Formula	Symmetry	System	Method	Remark	Result	expt.
Heusler TiRu₂Al	-	-	AM05	doubtful	N(E) within ~0.4 eV of EF 0.735 states/eV per atom	-
Pb7 S6 Se1	C2/m, #12	-	DFT (PBE)	-	cell parameter a 18.61 Å; cell length b 4.270 Å; c-axis length 10.46 Å	-
Sc2AlN3	P4/mmm	Se substituting for N (next to 2 Al and 4 Sc), 1 in 24	r2SCAN meta-GGA	-	cell parameter a 3.183 Å; c-axis length 13.12 Å; ⟨d⟩ from the doped site to its 6 NNs 2.458 Å; relative change in mean atomic volume 5.576 %	-
TlGaPAs	Pmm2	C substituting for P, under -0.75% of biaxial strain in the (001) plane ({001} on the underlying tetragonal axes), 12.5% C	DFT (PBEsol)	-	cell parameter a 4.050 Å; cell length b 4.092 Å; c-axis length 5.829 Å; ⟨d⟩ from the doped site to its 4 NNs 2.146 Å; relative change in mean atomic volume -1.695 %	-
LiAlO2	P41212	(001) surface, 6.3 Å film	HSE06@PBE	-	theoretical bandgap 5.52 eV	-
Co4 Nb1 W1	F4̄3m, #216	-	DFT (PBEsol)	-	N(E) within ~0.4 eV of EF 1.572 states/eV per atom; spin polarization around the Fermi energy -5.92 %; maximum local spin moment 0.231 μB	-
Ba1 Te4 Th1	C2/m, #12	-	MACE-MPA-0 (machine-learned potential)	-	Voigt–Reuss–Hill shear modulus 12.08 GPa; Hill Young's modulus EH 32.57 GPa; VRH Poisson's ratio 0.348; polycrystalline longitudinal elastic wave velocity vl 2.770 km s⁻¹; transverse sound velocity vt of the polycrystalline aggregate 1.338 km s⁻¹; elastic Debye temperature θD 135.5 K	-
bcc Mo (001)	-	6.3-Å-thick slab	DFT (PBE)	-	work function 3.88 eV	work function 4.5 eV (single crystal, (001) face, thermionic emission)
ordered RuP₀.₅Sb₀.₅	Pmn2₁, #31	-	PW91	-	N(E) within ~0.2 eV of EF 0.546 states/eV per atom	-
Co3 La2	Cmce, #64	Fe dopant on a Co site (Fe_{Co}) (site 1 of 2), 5.56% Fe-doped	DFT (PBEsol)	-	N(E) within ~0.4 eV of EF 1.095 states/eV per atom; spin polarization around the Fermi energy -31.35 %; net magnetic moment of the simulation cell (spin only) 11.46 μB; maximum local spin moment 1.780 μB	-
Ge4 Si1 Sn1	C2, #5	neutral vacancy on the Sn sublattice (V_{Sn}), cell size N_atoms = 24	DFT (PBEsol)	-	mean radial displacement of the defect's first coordination shell (positive outward) -0.165 Å; maximum host-atom displacement 0.619 Å	-
Al2 Mg1 Si2 (112̄0)	P3̄m1, #164	4.1-Å-thick slab	DFT-LDA	-	EA 4.42 eV	-